Simulation summary

Task: estimate the r2SCAN on HSE06 geometries result for Hf on Al's site next to Y on Al's site in wurtzite AlN (P63mc) (charge 0, spin 1/2, about C1 symmetry, nucleus: Al with 4 N at 1.86 to 1.90 Å, 3.14 Å from the atom with the most spin).
Answer: quadrupole coupling eQVzz/h of ²⁷Al -3.48 MHz and net spin on the atom (in its Voronoi cell) 0.005 electrons

Q: What does HSE06 give for a Mo_Al center in α-aluminium oxide (#167) (charge -1, spin 1, about C3 symmetry, nucleus: Al with 6 O at 1.80 to 1.99 Å, 3.49 Å from the atom with the most spin, mean of 3 alike)?
A: The quadrupole coupling eQVzz/h of ²⁷Al is -4.62 MHz, the field-gradient asymmetry η is 0.58, the net spin on the atom (in its Voronoi cell) is 0.003 electrons, the net s spin on the atom (in its PAW sphere) is 0.002 electrons, the net p spin on the atom (in its PAW sphere) is 0.002 electrons and the net d spin on the atom (in its PAW sphere) is 0.001 electrons.